First-principles data

Formula; Symmetry; Case; Method; Remark; Result
Fm-3m K2Se(111)/I4/mmm KAgO(101); -; -; r²SCAN+rVV10 with HSE06 band edges; -; "valence offset (film less substrate) 0.00606 eV; conduction offset (film less substrate) 0.00714 eV"
rhombohedral barium cyanamide; -; -; r²SCAN; -; volume 20.1 Å³ per atom
Pnma GeS(100) deposited on R-3m RbLuSe2(11-20); -; -; r²SCAN+rVV10; -; "work of separation 0.415 J/m²; shortest distance across 2.68 Å; interface dipole 0.769 eV"
orthorhombic ThNi2RuBe2(221) surface; #65; spin-unpolarized; r²SCAN; -; surface energy 2.12 J/m²
Fm-3m CaO(100) with a Fm-3m TaC(100) overlayer, lattice match 2; -; -; r²SCAN+rVV10 with HSE06 band edges; this method failed a lab check: a barrier's change between two metals on one substrate; "electron barrier 2.34 eV; hole barrier 2.97 eV"
I4/mmm In(101) on I-42d CuInSe2(101); -; -; r²SCAN+rVV10; this method failed a lab check: work of separation; work of separation 0.744 J/m²
P63mc AlN(10-10) with an I4/mmm WSi2(001) overlayer; -; -; r²SCAN+rVV10 with HSE06 band edges; this method failed a lab check: a barrier's change between two metals on one substrate; "electron barrier 2.23 eV; hole barrier 3.41 eV"
P63/mmc MoSe2(0001) deposited on R-3m Ca2AsI(0001); -; -; r²SCAN+rVV10; -; "work of separation 0.158 J/m²; shortest distance across 3.79 Å; interface dipole 0.153 eV"
Fm-3m Co2MnSi(110) deposited on Fm-3m LiBr(100); -; -; r²SCAN+rVV10; this method failed a lab check: work of separation; work of separation 0.362 J/m²
Fd-3m Si(111) with a Pm-3m LaPd3(111) overlayer; -; -; r²SCAN+rVV10 with HSE06 band edges; this method failed a lab check: a barrier's change between two metals on one substrate; "electron barrier 0.643 eV; hole barrier 0.473 eV"
P-3m1 MgBr2(0001)/P-3m1 CaZn2P2(0001), lattice match 2; -; -; r²SCAN+rVV10 with HSE06 band edges; -; "valence offset (film less substrate) -3.50 eV; conduction offset (film less substrate) 0.460 eV"
Pm-3m CsCl(110) with a P63/mmc Ti(10-11) overlayer; -; -; r²SCAN+rVV10 with HSE06 band edges; this method failed a lab check: a barrier's change between two metals on one substrate; "electron barrier 1.21 eV; hole barrier 5.38 eV"